crystal & space group & method & remark & ΔE_mix vs. P63/mmc PbSe and P63/mmc GeSe [meV/atom] \\
\hline
orthorhombic PbGe2Se3 & Cmcm & GGA-PBEsol & doubtful: the cell and its end members may not have kept one structure & 22.60 \\